## Na2CoSnO4 (P2/m), Sb substituting for Sn, 1 in 4
r²SCAN results
theoretical gap between the highest occupied and lowest unoccupied levels: 0.000 eV

## Ba1 O6 Se2 Sr1 (R-3, #148), neutral hydrogen in an interstitial position, 30 atoms/cell
r²SCAN results
theoretical gap between the highest occupied and lowest unoccupied levels: 1.146 eV

## Ga3 In4 Sb7 (I-4m2, #119), substitutional germanium impurity at the gallium site (site 2 of 2), 1 out of 6
r²SCAN results
theoretical gap between the highest occupied and lowest unoccupied levels: 0.000 eV

## NbIrCuAl (F-43m), In substituting for Al, 1 in 8
GGA-PBEsol results
theoretical gap between the highest occupied and lowest unoccupied levels: 0.000 eV